| Crystal | Symmetry | System | Theory | Remark | Total energy with respect to the P1 configuration with 54% unlike-atom pairs [meV atom⁻¹] |
|---|---|---|---|---|---|
| SrAs<sub>2</sub>Se<sub>3</sub>S | P1 | ordered, space group P1, 41% unlike pairs | DFT (LDA) | doubtful: it includes the strain energy of another functional's geometry | 7.258 |